DFT results

(010) 180° DW in polar Pca21-phase Hf0.889Y0.056Nb0.056O2, tetragonal pattern carried through the wall, polar layers unshifted, one random solid-solution snapshot, N = 216 sites by r²SCAN on r²SCAN+rVV10 geometries (remark: not checked against measurements; a lower form on the path isn't counted) → DW energy 313 mJ/m²
180° domain wall on the (11-20) plane in wurtzite Zn0.750Be0.250O, armchair IDB, one random alloy configuration, 240 sites by LDA on r²SCAN+rVV10 geometries (remark: not checked against measurements) → DW energy 253 mJ/m², mean energy barrier for one-step propagation of a planar domain wall 188 mJ/m²